DFT results

crystal; functional; mean density of states in a window of roughly ±0.2 eV centred on EF [states/eV per atom]; G_VRH [GPa]; VRH-averaged elastic modulus E [GPa]; C11 [GPa]; C12 [GPa]; C44 [GPa]
L12 Pt3Pd; GGA-PBEsol; 1.812; 71.59; 197.2; 337.9; 233.6; 88.54